At the mBJ level, cubic CsSrCl<sub>3</sub> (remark: doubtful) shows a direction-averaged hole mass m<sub>h</sub> (harmonic mean) of 3.175 m0.

At the r2SCAN level, zinc-blende ZnS (F-43m) (+1.6% biaxial strain in the (001) plane) shows a direction-averaged hole mass m<sub>h</sub> (harmonic mean) of 0.397 m0, an E(ε) − E(0) of 2.677 meV per atom and an avg. in-plane stress (+ = tension) of 1.387 GPa. Experimentally, unstrained ZnS (zincblende, F-43m) has a hole mass of 0.59 m_e (300 K).